Ti2Mo3Si3 (P1, #1); r2SCAN+rVV10; current spin polarisation (positive for majority spin): 0.0 %; Fermi velocity: 1.69 10⁵ m/s; ħω_p (minimum over directions): 1.56 eV; ρλ product: 30.6 10⁻¹⁶ Ω m²; ρλ along the best axis: 27.5 10⁻¹⁶ Ω m²; resistivity × electron MFP, worst axis: 35.2 10⁻¹⁶ Ω m²